Relaxed structures from a DFT study of BH2OC(CH3)(CHC(CH3)(O)) adsorbed on Rh(100)

They can include metastable forms and reference structures, such as a clean host or a free molecule. Learned potentials proposed many of the starting structures, and made any amorphous part.

A slab (BC5H9O2Rh80), relaxed in rev-vdW-DF2 with the first 48 atoms held:
97
Lattice="10.7803 0 0 0 10.7803 0 0 0 25" pbc="T T F"
Rh 0 0 6
Rh 2.695 0 6
Rh 5.39 0 6
Rh 8.085 0 6
Rh 0 2.695 6
Rh 2.695 2.695 6
Rh 5.39 2.695 6
Rh 8.085 2.695 6
Rh 0 5.39 6
Rh 2.695 5.39 6
Rh 5.39 5.39 6
Rh 8.085 5.39 6
Rh 0 8.085 6
Rh 2.695 8.085 6
Rh 5.39 8.085 6
Rh 8.085 8.085 6
Rh 1.347 1.347 7.906
Rh 4.043 1.347 7.906
Rh 6.738 1.347 7.906
Rh 9.433 1.347 7.906
Rh 1.347 4.043 7.906
Rh 4.043 4.043 7.906
Rh 6.738 4.043 7.906
Rh 9.433 4.043 7.906
Rh 1.347 6.738 7.906
Rh 4.043 6.738 7.906
Rh 6.738 6.738 7.906
Rh 9.433 6.738 7.906
Rh 1.347 9.433 7.906
Rh 4.043 9.433 7.906
Rh 6.738 9.433 7.906
Rh 9.433 9.433 7.906
Rh 0 0 9.811
Rh 2.695 0 9.811
Rh 5.39 0 9.811
Rh 8.085 0 9.811
Rh 0 2.695 9.811
Rh 2.695 2.695 9.811
Rh 5.39 2.695 9.811
Rh 8.085 2.695 9.811
Rh 0 5.39 9.811
Rh 2.695 5.39 9.811
Rh 5.39 5.39 9.811
Rh 8.085 5.39 9.811
Rh 0 8.085 9.811
Rh 2.695 8.085 9.811
Rh 5.39 8.085 9.811
Rh 8.085 8.085 9.811
Rh 6.752 1.328 11.737
Rh 4.042 1.356 11.725
Rh 9.423 1.353 11.749
Rh 4.033 4.041 11.734
Rh 6.74 4.036 11.731
Rh 9.439 4.033 11.73
Rh 4.05 6.733 11.721
Rh 6.724 6.744 11.706
Rh 9.434 6.733 11.725
Rh 1.368 6.751 11.701
Rh 1.357 9.44 11.726
Rh 4.049 9.43 11.717
Rh 6.748 9.434 11.728
Rh 9.431 9.425 11.747
Rh 1.325 1.34 11.764
Rh 1.331 4.022 11.758
Rh 2.731 -0.001 13.543
Rh 2.705 5.394 13.544
Rh 2.715 8.085 13.545
Rh 5.384 8.092 13.548
Rh 8.06 8.057 13.536
Rh 5.38 10.778 13.548
Rh 0.08 0.007 13.622
Rh 2.707 2.699 13.559
Rh 5.38 2.685 13.551
Rh 8.054 2.72 13.573
Rh 0.012 5.407 13.588
Rh 5.39 5.394 13.572
Rh 8.086 5.39 13.633
Rh 0.032 8.059 13.555
Rh 8.013 10.764 13.622
Rh 10.765 2.728 13.832
H 6.736 5.394 14.742
H 0.12 6.746 14.724
B 9.44 4.277 14.777
O 9.446 10.245 15.207
C 9.957 1.72 15.635
H 8.855 1.802 15.622
C 10.378 0.323 15.665
C 10.623 2.936 15.972
O 9.702 4.01 16.121
H 0.758 9.479 16.428
H 1.864 2.383 16.485
H 1.515 4.132 16.525
H 1.538 0.29 16.624
C 1.107 3.135 16.742
C 0.579 10.539 16.656
H 0.162 10.62 17.675
H 0.891 3.077 17.825

A slab (BC5H9O2Rh80), relaxed in rev-vdW-DF2 with the first 48 atoms held:
97
Lattice="10.7803 0 0 0 10.7803 0 0 0 25" pbc="T T F"
Rh 0 0 6
Rh 2.695 0 6
Rh 5.39 0 6
Rh 8.085 0 6
Rh 0 2.695 6
Rh 2.695 2.695 6
Rh 5.39 2.695 6
Rh 8.085 2.695 6
Rh 0 5.39 6
Rh 2.695 5.39 6
Rh 5.39 5.39 6
Rh 8.085 5.39 6
Rh 0 8.085 6
Rh 2.695 8.085 6
Rh 5.39 8.085 6
Rh 8.085 8.085 6
Rh 1.347 1.347 7.906
Rh 4.043 1.347 7.906
Rh 6.738 1.347 7.906
Rh 9.433 1.347 7.906
Rh 1.347 4.043 7.906
Rh 4.043 4.043 7.906
Rh 6.738 4.043 7.906
Rh 9.433 4.043 7.906
Rh 1.347 6.738 7.906
Rh 4.043 6.738 7.906
Rh 6.738 6.738 7.906
Rh 9.433 6.738 7.906
Rh 1.347 9.433 7.906
Rh 4.043 9.433 7.906
Rh 6.738 9.433 7.906
Rh 9.433 9.433 7.906
Rh 0 0 9.811
Rh 2.695 0 9.811
Rh 5.39 0 9.811
Rh 8.085 0 9.811
Rh 0 2.695 9.811
Rh 2.695 2.695 9.811
Rh 5.39 2.695 9.811
Rh 8.085 2.695 9.811
Rh 0 5.39 9.811
Rh 2.695 5.39 9.811
Rh 5.39 5.39 9.811
Rh 8.085 5.39 9.811
Rh 0 8.085 9.811
Rh 2.695 8.085 9.811
Rh 5.39 8.085 9.811
Rh 8.085 8.085 9.811
Rh 1.349 1.348 11.733
Rh 6.745 1.335 11.736
Rh 4.042 1.353 11.718
Rh 9.434 1.361 11.743
Rh 1.362 4.039 11.706
Rh 4.04 4.049 11.717
Rh 6.72 4.028 11.7
Rh 9.432 4.051 11.732
Rh 1.344 6.744 11.743
Rh 4.043 6.737 11.737
Rh 6.744 6.749 11.742
Rh 9.434 6.751 11.737
Rh 1.354 9.43 11.728
Rh 4.052 9.428 11.726
Rh 9.431 9.437 11.746
Rh 6.756 9.441 11.754
Rh 2.709 0.001 13.546
Rh 2.705 2.692 13.546
Rh 5.371 2.696 13.544
Rh 2.702 5.391 13.549
Rh 5.384 5.391 13.544
Rh 0.022 0.006 13.581
Rh 5.364 0.001 13.55
Rh 8.026 0.031 13.617
Rh 0.025 2.719 13.565
Rh 8.056 2.721 13.566
Rh 0.017 5.404 13.623
Rh 8.06 5.397 13.603
Rh 2.709 8.088 13.553
Rh 5.39 8.085 13.561
Rh 8.111 8.108 13.716
Rh 10.777 8.114 13.658
H 7.855 4.049 14.712
H 0.148 4.053 14.731
B 9.432 6.534 14.729
O 8.891 0.365 15.439
C 10.111 9.067 15.564
C 10.062 10.542 15.615
C 8.854 8.287 15.753
O 9.228 6.925 16.036
H 0.184 8.649 16.122
H 0.288 1.548 16.291
H 1.242 0.043 16.504
C 0.234 0.479 16.546
H 7.436 9.739 16.529
H 6.898 8.03 16.599
C 7.757 8.708 16.699
H 10.634 0.391 17.58
H 8.144 8.611 17.731

A slab (BC5H9O2Rh80), relaxed in rev-vdW-DF2 with the first 48 atoms held:
97
Lattice="10.7803 0 0 0 10.7803 0 0 0 25" pbc="T T F"
Rh 0 0 6
Rh 2.695 0 6
Rh 5.39 0 6
Rh 8.085 0 6
Rh 0 2.695 6
Rh 2.695 2.695 6
Rh 5.39 2.695 6
Rh 8.085 2.695 6
Rh 0 5.39 6
Rh 2.695 5.39 6
Rh 5.39 5.39 6
Rh 8.085 5.39 6
Rh 0 8.085 6
Rh 2.695 8.085 6
Rh 5.39 8.085 6
Rh 8.085 8.085 6
Rh 1.347 1.347 7.906
Rh 4.043 1.347 7.906
Rh 6.738 1.347 7.906
Rh 9.433 1.347 7.906
Rh 1.347 4.043 7.906
Rh 4.043 4.043 7.906
Rh 6.738 4.043 7.906
Rh 9.433 4.043 7.906
Rh 1.347 6.738 7.906
Rh 4.043 6.738 7.906
Rh 6.738 6.738 7.906
Rh 9.433 6.738 7.906
Rh 1.347 9.433 7.906
Rh 4.043 9.433 7.906
Rh 6.738 9.433 7.906
Rh 9.433 9.433 7.906
Rh 0 0 9.811
Rh 2.695 0 9.811
Rh 5.39 0 9.811
Rh 8.085 0 9.811
Rh 0 2.695 9.811
Rh 2.695 2.695 9.811
Rh 5.39 2.695 9.811
Rh 8.085 2.695 9.811
Rh 0 5.39 9.811
Rh 2.695 5.39 9.811
Rh 5.39 5.39 9.811
Rh 8.085 5.39 9.811
Rh 0 8.085 9.811
Rh 2.695 8.085 9.811
Rh 5.39 8.085 9.811
Rh 8.085 8.085 9.811
Rh 1.338 1.32 11.725
Rh 4.043 1.337 11.727
Rh 6.743 1.348 11.727
Rh 9.43 1.34 11.721
Rh 1.303 4.041 11.675
Rh 6.748 4.046 11.711
Rh 9.416 4.046 11.72
Rh 4.047 4.059 11.702
Rh 1.356 6.739 11.746
Rh 4.043 6.742 11.74
Rh 9.446 6.743 11.726
Rh 6.749 6.753 11.722
Rh 9.446 9.432 11.733
Rh 1.41 9.426 11.822
Rh 4.049 9.429 11.767
Rh 6.712 9.459 11.773
Rh 2.651 2.729 13.47
Rh 8.081 2.702 13.549
Rh 10.756 2.693 13.528
Rh 8.095 5.384 13.544
Rh 10.772 5.381 13.543
Rh 8.097 0.011 13.56
Rh 10.776 0.005 13.564
Rh 5.351 2.714 13.571
Rh 5.428 5.398 13.584
Rh 5.439 8.103 13.603
Rh 8.114 8.088 13.554
Rh 10.777 8.077 13.568
Rh 2.704 0.039 13.67
Rh 5.416 0.049 13.661
Rh 2.665 5.303 13.662
Rh 2.717 8.023 13.687
H 5.44 6.686 14.836
B 3.989 6.252 14.992
O 4.142 0.831 15.211
H 3.423 7.493 15.217
C 4.376 2.196 15.423
C 3.111 2.996 15.489
C 2.88 4.466 15.666
H 2.287 2.407 15.931
H 0.772 4.195 16.126
O 3.949 5.342 16.087
H 6.358 1.878 16.261
H 1.384 5.852 16.415
C 5.442 2.447 16.475
H 5.675 3.518 16.542
C 1.636 4.785 16.475
H 5.049 2.114 17.454
H 1.829 4.537 17.535

A slab (BC5H9O2Rh80), relaxed in rev-vdW-DF2 with the first 48 atoms held:
97
Lattice="10.7803 0 0 0 10.7803 0 0 0 25" pbc="T T F"
Rh 0 0 6
Rh 2.695 0 6
Rh 5.39 0 6
Rh 8.085 0 6
Rh 0 2.695 6
Rh 2.695 2.695 6
Rh 5.39 2.695 6
Rh 8.085 2.695 6
Rh 0 5.39 6
Rh 2.695 5.39 6
Rh 5.39 5.39 6
Rh 8.085 5.39 6
Rh 0 8.085 6
Rh 2.695 8.085 6
Rh 5.39 8.085 6
Rh 8.085 8.085 6
Rh 1.347 1.347 7.906
Rh 4.043 1.347 7.906
Rh 6.738 1.347 7.906
Rh 9.433 1.347 7.906
Rh 1.347 4.043 7.906
Rh 4.043 4.043 7.906
Rh 6.738 4.043 7.906
Rh 9.433 4.043 7.906
Rh 1.347 6.738 7.906
Rh 4.043 6.738 7.906
Rh 6.738 6.738 7.906
Rh 9.433 6.738 7.906
Rh 1.347 9.433 7.906
Rh 4.043 9.433 7.906
Rh 6.738 9.433 7.906
Rh 9.433 9.433 7.906
Rh 0 0 9.811
Rh 2.695 0 9.811
Rh 5.39 0 9.811
Rh 8.085 0 9.811
Rh 0 2.695 9.811
Rh 2.695 2.695 9.811
Rh 5.39 2.695 9.811
Rh 8.085 2.695 9.811
Rh 0 5.39 9.811
Rh 2.695 5.39 9.811
Rh 5.39 5.39 9.811
Rh 8.085 5.39 9.811
Rh 0 8.085 9.811
Rh 2.695 8.085 9.811
Rh 5.39 8.085 9.811
Rh 8.085 8.085 9.811
Rh 1.354 1.347 11.727
Rh 4.052 1.337 11.718
Rh 6.747 1.349 11.73
Rh 9.444 1.36 11.739
Rh 1.34 4.037 11.736
Rh 4.045 4.049 11.732
Rh 6.738 4.037 11.731
Rh 9.428 4.05 11.739
Rh 1.351 6.742 11.741
Rh 4.038 6.741 11.737
Rh 6.737 6.736 11.72
Rh 9.439 6.748 11.743
Rh 1.346 9.438 11.743
Rh 4.023 9.414 11.745
Rh 6.735 9.437 11.72
Rh 9.44 9.427 11.74
Rh 2.709 0.002 13.546
Rh 10.767 0.019 13.54
Rh 5.389 2.692 13.546
Rh 5.402 8.082 13.55
Rh 8.047 8.085 13.547
Rh 5.394 0.002 13.552
Rh 2.693 2.666 13.571
Rh 8.088 2.696 13.556
Rh 2.681 5.357 13.617
Rh 5.393 5.383 13.553
Rh 8.061 5.391 13.552
Rh 10.776 5.404 13.587
Rh 2.772 8.072 13.622
Rh 10.693 8.103 13.645
Rh 8.082 10.778 13.553
Rh 0.002 2.701 13.674
O 1.341 8.095 15.248
H 10.732 2.925 15.31
B 1.398 2.727 15.408
C 2.079 5.171 15.647
C 0.704 5.742 15.561
C 0.456 7.181 15.644
O 2.074 3.814 15.998
H 1.528 1.709 16.054
H 10.744 5.167 16.14
H 3.2 6.93 16.294
H 4.089 5.385 16.409
C 3.106 5.864 16.527
H 9.961 8.718 16.47
H 9.306 7.054 16.603
C 10.217 7.665 16.648
H 2.797 5.751 17.583
H 10.646 7.574 17.662

A slab (BC5H9O2Rh80), relaxed in rev-vdW-DF2 with the first 48 atoms held:
97
Lattice="10.7803 0 0 0 10.7803 0 0 0 25" pbc="T T F"
Rh 0 0 6
Rh 2.695 0 6
Rh 5.39 0 6
Rh 8.085 0 6
Rh 0 2.695 6
Rh 2.695 2.695 6
Rh 5.39 2.695 6
Rh 8.085 2.695 6
Rh 0 5.39 6
Rh 2.695 5.39 6
Rh 5.39 5.39 6
Rh 8.085 5.39 6
Rh 0 8.085 6
Rh 2.695 8.085 6
Rh 5.39 8.085 6
Rh 8.085 8.085 6
Rh 1.347 1.347 7.906
Rh 4.043 1.347 7.906
Rh 6.738 1.347 7.906
Rh 9.433 1.347 7.906
Rh 1.347 4.043 7.906
Rh 4.043 4.043 7.906
Rh 6.738 4.043 7.906
Rh 9.433 4.043 7.906
Rh 1.347 6.738 7.906
Rh 4.043 6.738 7.906
Rh 6.738 6.738 7.906
Rh 9.433 6.738 7.906
Rh 1.347 9.433 7.906
Rh 4.043 9.433 7.906
Rh 6.738 9.433 7.906
Rh 9.433 9.433 7.906
Rh 0 0 9.811
Rh 2.695 0 9.811
Rh 5.39 0 9.811
Rh 8.085 0 9.811
Rh 0 2.695 9.811
Rh 2.695 2.695 9.811
Rh 5.39 2.695 9.811
Rh 8.085 2.695 9.811
Rh 0 5.39 9.811
Rh 2.695 5.39 9.811
Rh 5.39 5.39 9.811
Rh 8.085 5.39 9.811
Rh 0 8.085 9.811
Rh 2.695 8.085 9.811
Rh 5.39 8.085 9.811
Rh 8.085 8.085 9.811
Rh 4.053 1.349 11.721
Rh 6.757 1.328 11.75
Rh 9.426 1.346 11.727
Rh 1.347 1.357 11.715
Rh 6.734 4.026 11.731
Rh 9.434 4.048 11.732
Rh 1.364 4.059 11.747
Rh 4.03 4.053 11.748
Rh 1.345 6.74 11.733
Rh 4.035 6.738 11.739
Rh 6.724 6.728 11.718
Rh 9.442 6.747 11.736
Rh 1.345 9.436 11.733
Rh 4.041 9.427 11.737
Rh 6.738 9.428 11.734
Rh 9.433 9.439 11.732
Rh 2.71 0.005 13.535
Rh 0.008 0.052 13.53
Rh 0.003 2.703 13.542
Rh 8.068 5.394 13.543
Rh 2.698 2.662 13.555
Rh 5.39 2.686 13.554
Rh 8.091 2.692 13.56
Rh 2.695 5.375 13.634
Rh 5.411 5.386 13.55
Rh 10.743 5.387 13.55
Rh 2.651 8.065 13.632
Rh 5.385 8.079 13.554
Rh 8.073 8.104 13.561
Rh 5.38 10.775 13.551
Rh 10.771 8.148 13.677
Rh 8.091 10.749 13.7
H 8.297 10.633 15.35
O 2.36 5.977 15.51
B 8.207 9.196 15.465
C 2.072 7.291 15.623
C 0.596 7.531 15.64
C 10.654 8.771 15.755
H 10.62 0.151 15.927
H 0.021 6.626 15.893
H 1.492 10.232 15.868
O 9.324 8.649 16.149
H 7.171 9.002 16.064
C 0.468 10.07 16.231
H 4.039 7.655 16.405
H 2.98 9.084 16.532
C 3.01 7.992 16.595
H 0.477 10.071 17.337
H 2.735 7.693 17.624
